| Compound | Space group | Functional | Remark | Enthalpy of mixing ΔH_mix from the P6/mmm end members MoB2 and WB2 [meV atom⁻¹] |
|---|---|---|---|---|
| Mo2WB6 | R-3m | r2SCAN | doubtful: the cell and its end members may not have kept one structure | -17.80 |